Simulation summary

tetragonal Cs2PbSnI6 [P4/m] / DFT-LDA / m_e* 0.12 m₀
cubic Sr3PCl3 [Pm-3m] / RPBE+D3 / m_e* 0.47 m₀